DFT results

Crystal, Space group, System, Theory, Result
Ca2Sn4Se3S3, "P2/m, No. 10", -, PBEsol, formation energy -1.0 eV per atom
W2N3, P63/mmc, at 4.5 GPa, r²SCAN+D3(BJ)-ATM+SOC, computed E_gap 0.0 eV
Al5NPAs3, Imm2, -, r2SCAN, cell volume per atom 19 Å3/atom
CaCoS2O8, "C2/m, No. 12", "spiral order, spins rotating in 120° steps", LDA, max. atomic spin moment ms 2.497 μ_B; energy referenced to the solution from a parallel initial spin alignment 15.77 meV per Co atom